{"formula": "breaking of the N–O bond of surface-bound NO, giving N* and O*, on Mo(110) predosed to 10.7 O per nm²", "case": "in-plane cell area 1.12 nm²", "xc": "rev-vdW-DF2", "remark": "this method missed its lab check on clean surfaces' barriers; the layer has a lower arrangement that the search missed; the barrier may be too high, as the path starts above the reactants' lowest state; the layer rearranges into a higher form than its reference, and a lower one may exist; no saddle was found on the path; the clean surface's value is doubtful", "gas-referenced peak energy of the proposed pathway relative to that on the bare surface [eV]": 1.04}